compound	symmetry	system	method	remark	mean electron mass [m_e]
AlB<sub>7</sub>N<sub>8</sub>	Fmm2	at 1 GPa	r2SCAN+D3(BJ)	doubtful	0.89
PbZnGeSe<sub>4</sub>	I-4	-	DFT-PBEsol	-	0.75